Calculations on EtSH adsorbed on Si0.5Ge0.5(100)-(2×1), with one Cl on each dimer atom (adsorbed without dissociation, 0.82/nm²) with r²SCAN+rVV10 (remark: one random arrangement of the alloy) yield a shortest nonbonded S···Cl distance between adsorbate S and surface Cl of 3.58 Å.